{"formula": "a free-standing (111) film of 5 cation layers cut from polar orthorhombic (Pca21) HfO2", "case": "polar axis c, with 2 × (O replaced by 2 F) on each face per 45 Å² cell", "xc": "r2SCAN on r2SCAN+rVV10 geometries", "remark": "not checked against measurements; includes the effect of the field from its faces' net charge", "slab excess energy over the bulk crystal and isolated HF and H2O at 0 K, divided by the combined area of both faces [J/m2]": -0.054, "energy with respect to the bulk monoclinic (P21/c) phase and isolated HF and H2O molecules at 0 K [meV per cation]": 46.6}
{"formula": "Ga2O3 in the amorphous phase", "case": "O atom (bonded to 3 Ga; 3.06 Å from the defect) (the higher in coupling of 2 such) at an O vacancy with one H 3.0 Å away (charge -1; as H on metal; the missing O was bonded to 3 Ga; the metals nearest to the vacant site are Ga at 1.5 Å, Ga at 1.8 Å, Ga at 2.3 Å, Ga at 3.2 Å and Ga at 3.5 Å)", "xc": "HSE06 on r2SCAN geometries", "remark": "such values missed their lab check; a learned potential made the glass; metals trap two of the electrons", "nuclear quadrupole coupling constant C_Q of ¹⁷O [MHz]": 5.17}